{"formula": "amorphous 3:2:1 indium-gallium-zinc oxide", "case": "O atom (neighbours Ga at 1.88 Å (which has 4 O), Ga at 2.02 Å (5 O), In at 2.29 Å (5 O), In at 2.39 Å (6 O)), defect-free quenched configuration #4", "xc": "HSE06 ΔSCF on r2SCAN geometries", "remark": "not checked against measurements; a learned potential made the glass", "core-level O 1s binding-energy shift (relative to its element's mean in the defect-free film) [eV]": 0.35}